First-principles data

Calculations on near-interface V_Si in a SiO$_2$/Si$_{0.75}$Ge$_{0.25}$(110) stack (Si$_{0.75}$Ge$_{0.25}$ strained to Si) (0.8 Å into the Si0.75Ge0.25 from interface 1, at a site bonded to 1 O + 3 Si) with DFT-HSE06 (remark: one site in one model; shallow levels aren't counted; includes a wider rearrangement of the stack; a charge may be bound only by the small cell) yield a stable charge state at the VBM of Si$_{0.75}$Ge$_{0.25}$ of 0.00 e and a stable defect charge state at E$_F$ = E$_C$ of Si$_{0.75}$Ge$_{0.25}$ of -1 e.